Calculated properties

When the protonolysis channel of the gas-phase InF3 + CH3CH(CH3)OH reaction leading to In(CH3CH(CH3)O)F2 + HF is calculated with collision-limit rate theory on CCSD(T)//ωB97X-D3(BJ) (remark: the same calculation in ωB97M-V missed its lab check on rates; no saddle was found, and the real rate may be far lower; the pair may be trapped as a complex), the log10 of an upper bound on the rate constant in cm³ molecule⁻¹ s⁻¹ (100 °C, high-pressure limit) is -11.1, the log10 of an upper bound on the rate constant in cm³ molecule⁻¹ s⁻¹ (200 °C, high-pressure limit) is -11.1, the log10 of an upper bound on the rate constant in cm³ molecule⁻¹ s⁻¹ (300 °C, high-pressure limit) is -11.1 and the log10 of an upper bound on the rate constant in cm³ molecule⁻¹ s⁻¹ (400 °C, high-pressure limit) is -11.1.
We ran DFT (r2SCAN) on an In atom (bonded to 5 O; 3.24 Å from the defect) at an O vacancy holding one H (charge -1; as H on metal; the missing O was bonded to 1 In, 1 Ga and 1 Zn; nearest metals In at 1.8 Å, Zn at 2.1 Å, Ga at 2.3 Å, In at 3.2 Å and In at 3.3 Å) in amorphous In-Ga-Zn-O (In:Ga:Zn = 2:3:1) (remark: not checked against measurements; a learned potential made the glass; it may ionize in a larger cell; metals trap two of the electrons, and in HSE06 such forms are almost never as stable as charge +1; includes a lasting rearrangement of the glass; without the cell's charged background, about 0.2 eV higher per unit of positive charge; with the core hole its sign may differ) and found that its initial-state In 1s binding-energy shift (relative to its element's mean in the defect-free film) is -0.02 eV and its initial-state In 1s binding-energy shift (relative to the same atom without the defect) is -0.18 eV.
When an O vacancy with one H 2.8 Å away (charge 0; as H on metal; the missing O was bonded to 2 In, 1 Ga and 1 Zn; the metals nearest to the vacant site are In at 1.2 Å, Zn at 1.9 Å, Ga at 2.5 Å, In at 3.2 Å and Zn at 3.4 Å) in amorphous In-Ga-Zn oxide (In:Ga:Zn = 1:3:6) is calculated with hybrid DFT (HSE06) (remark: not checked against measurements; a learned potential made the glass; it may ionize in a larger cell), the energy relative to the mean of the two neighbouring charge states (positive if this form is never stable) is 1.35 eV.
We ran LAK on r2SCAN geometries on an O atom (bonded to 4 Zn; 3.81 Å from the defect) at interstitial H (charge -1; as a hydroxyl; nearest metals Zn at 2.3 Å, Zn at 2.5 Å, Zn at 2.8 Å, Zn at 3.0 Å and Zn at 3.4 Å) in amorphous Ga-Zn oxide (Ga:Zn = 1:5) (remark: such values missed their lab check; a learned potential made the glass; metals trap two of the electrons, and in HSE06 such forms are almost never as stable as charge +1; includes a lasting rearrangement of the glass) and found that its quadrupole coupling C_Q of ¹⁷O is 4.79 MHz.
We ran r2SCAN molecular dynamics on the recoil ejection of Mo from the surface of initially bare Mo(110), then modified (added H: 14.3 per nm²) (kick along the outward normal to the Mo atom, which has 10 Mo-Mo and 3 Mo-H bonds to the surface and lies 1.08 Å below the highest atom, 0.84 nm² cell at 0 K, one trajectory after a recoil of 8.582 eV) and found that its kinetic energy of the Mo along the normal (at 134.97 fs) is 0.91 eV and its kinetic energy of the Mo along the normal (at 176.77 fs) is 0.57 eV.
When In2O3 (Ia-3) with Br on 2.08% of the O sites (9.5×10²⁰ cm⁻³) (periodic array of neutral dopants, at the undoped r2SCAN lattice, no spin-orbit coupling) is calculated with LAK on r2SCAN geometries (remark: not checked against measurements), the band velocity relative to the undoped band's (corrected for the array's band folding, at the Fermi surface) is 0.99, the spectral weight kept by the unfolded band (at the Fermi surface) is 97 %, the share of the band on Br (at the Fermi surface) is 1.0 % and the share of the band on the replaced atom before doping (at the Fermi surface) is 0.9 %.
We ran PBEsol on r2SCAN geometries on a Bi atom occupying a C lattice site in ZrC (No. 225) (Δμi ≤ 0 and vacancy E_f ≥ 0 as the only bounds on the rich limits, no limits from other compounds) (remark: not checked against measurements) and found that its solution energy (Zr-rich, Bi from bulk Bi) is 5.55 eV and its solution energy (C-rich, Bi from bulk Bi) is 6.51 eV.
When TiO2 (No. 141) (anatase, [100] tension, other stress components zero) is calculated with DFT (r2SCAN) (remark: not checked against measurements; approximate; only a few wavevectors were tested), the true stress at the first instability (by a soft phonon) is 6.48 GPa and the engineering tensile strain at the first instability is 2.8 %.
When a C atom (bonded to 3 H and C; one of 2 alike) of intact adsorbed AlMe2(OiPr) on F-covered Si(100)-p(2×1) with all dimers doubly occupied (one F per dimer Si) (coverage = 0.85/nm2) is calculated with r2SCAN on r2SCAN+rVV10 geometries (remark: at best metastable, as a reacted form is lower), the Bader charge of C (ground state) is 0.01 e, the Bader charge of C (with the core hole, counting its charge) is -1.11 e and the adsorbate's gain of Bader electrons with the core hole (which overstates the charge transfer) is 0.10.
We ran harmonic transition-state theory on optB88-vdW//rev-vdW-DF2 on H2O* → OH* + H* on Ru(10-15) at a DMPD precoverage of 1.2 nm⁻² (1.69 nm² cell, dmpd: 2,4-dimethylpentadienyl) (remark: the same calculation in rev-vdW-DF2 missed its lab check on clean surfaces' barriers; any barrier to entering the layer is left out) and found that its log10 of the reaction probability per collision from the gas (300 °C, if the layer doesn't block it) is -0.3.
When the Ag–Ga complex (Ag_Zn–Ga_Zn) in ZnO (charge +1, spin 1/2, about C1 symmetry, nucleus: Ag with 4 O at 2.08 to 2.43 Å, part of the defect and with the most spin) is calculated with PBEsol on HSE06 geometries (remark: transition-metal guests' couplings missed their lab check; the orbital term is left out, and may be large), the isotropic ¹⁰⁷Ag hyperfine coupling a is 9.21 MHz and the axial ¹⁰⁷Ag hyperfine coupling b (A∥ = a + 2b) is 20.7 MHz.
We ran B3LYP-D4/C-PCM on the first intermediate in the aqueous oxidation of the Ge-Si bond of Ge(SiH3)2(OH)-SiH3 (a cluster model of SiGe) by H2O2 (3 further explicit waters, etchant at 1 mol/L, multistep oxidation; at this point: with the bond whole) and found that its Ge-Si distance (bond to the leaving group) is 2.406 Å.
When a Ge atom occupying a Zn lattice site in zinc-blende ZnS (No. 216) is calculated with r2SCAN with HSE06 band edges (remark: a charge may not be stable; such peaks were too low in GaN), the emission peak if radiative (electron capture at charge +1) is 1.16 eV.
We ran LAK on r2SCAN geometries on an In atom (neighbours O at 2.03, 2.05, 2.07 and 2.07 Å; nearest metal Zn at 3.27 Å; 2.26 Å from the defect) at an O vacancy (charge +2; the missing O was bonded to 2 In, 1 Ga and 1 Zn; nearest metals Ga at 2.1 Å, In at 2.3 Å, Zn at 2.6 Å, In at 3.1 Å and Zn at 3.3 Å) in amorphous In-Ga-Zn oxide (In:Ga:Zn = 1:2:1) (remark: such values missed their lab check, which had only other elements; a learned potential made the glass) and found that its quadrupole coupling C_Q of ¹¹⁵In is -179 MHz and its field-gradient asymmetry η is 0.27.
We ran r2SCAN-D4/SMD//B3LYP-D4 on the aqueous cleavage of the Si-N bond of Si(NH2)F2-NHSiH3 (a cluster model of silicon nitride) by water (helped by NH3) (3 further explicit waters, etchant at 1 mol/L, associative path) (remark: this method missed its lab check; ωB97M-V's Si-N barriers are far below those from measured etch rates) and found that its Gibbs energy barrier at 25 °C (largest rise from the reactants or any minimum reached first) is 42.1 kJ/mol and its log10 of the Eyring rate per bond in s⁻¹ (25 °C, 1 mol/L of etchant) is 5.4.
When γ-InSe (R3m) with Cl on 2% of the Se sites (3.4×10²⁰ cm⁻³) (bulk layered crystal, periodic array of neutral dopants, site beside 3 In (in its layer's upper half, along z), at the undoped r2SCAN+rVV10 lattice, no spin-orbit coupling) is calculated with r2SCAN on r2SCAN+rVV10 geometries (remark: not checked against measurements), the Fermi level above the conduction band edge (undoped host with as many electrons in rigid bands) is 0.726 eV and the density of states at the Fermi level (undoped host with as many electrons in rigid bands) is 3.5e+21 per eV per cm³.